Simulation summary

fluorinated anatase TiO₂(101) (10.3 F nm⁻²), reaction Ti* + 4 F* + HCl(g) → Ti vacancy + TiF3Cl(g) + HF(g) at a top Ti atom (originally bonded to 4 O and 2 F), 1.16 nm² cell; RPBE//r2SCAN+rVV10 (remark: r2SCAN+rVV10 missed its lab check on which materials etch); overall reaction energy per atom removed: 1.42 eV
amorphous HfF4, reaction Hf* + 4 F* + 3 CH4(g) → Hf vacancy + HfF(CH3)3(g) + 3 HF(g) at a top Hf atom (originally bonded to 6 F), 1.39 nm² cell; ωB97M-V//r2SCAN+rVV10 (remark: r2SCAN+rVV10 missed its lab check on which materials etch; one site of one small amorphous model); overall reaction energy per atom removed: 10.08 eV
ScF3(100) at its fivefold site, reaction Sc* + 3 F* + 2 HNMe2(g) → Sc vacancy + ScF(NMe2)2(g) + 2 HF(g) at a top Sc atom (originally bonded to 5 F), 1.62 nm² cell; HSE06-D3(BJ)//r2SCAN+rVV10 (remark: r2SCAN+rVV10 missed its lab check on which materials etch; the vacancy's form may be peculiar to r2SCAN+rVV10); overall reaction energy per atom removed: 8.32 eV
amorphous HfO₂ (6.7 F nm⁻²), reaction Hf* + 4 F* + 4 HBr(g) → Hf vacancy + HfBr4(g) + 4 HF(g) at a top Hf atom (originally bonded to 5 F and 1 O), 1.19 nm² cell; RPBE//r2SCAN+rVV10 (remark: r2SCAN+rVV10 missed its lab check on which materials etch; one patch of a glass that a learned potential made; the surface is metastable, as it has a lower form); overall reaction energy per atom removed: 2.45 eV